A sheet of In3GaTe2Se2 (space group Cm) (1 layer) was studied in PBE+D3(BJ), where its formation energy equals -0.3 eV per atom. FeHf$_5$Sb$_2$Sc (space group Amm2) was studied in SCAN, where its formation energy equals -0.5 eV per atom.